Calculated properties

Crystal  Symmetry  System  Method  Result
Mn2FePtNi6Pd2  P1, no. 1  -  DFT-PBEsol  DOS near EF (about ±0.4 eV) 0.862 states/eV per atom; electron spin polarization in an energy window around EF -11.09 %; highest spin moment of any atom 3.425 Bohr magnetons; ΔH_mix relative to Mn2FePtNi8 (Cm) and Mn2FePtPd8 (Cm) 32.00 meV per atom
Sc4GeSe3  I4/mmm, no. 139  neutral point defect V(Ge), 32-atom cell  hybrid DFT (HSE06)  DOS near EF (about ±0.4 eV) 0.411 states/eV per atom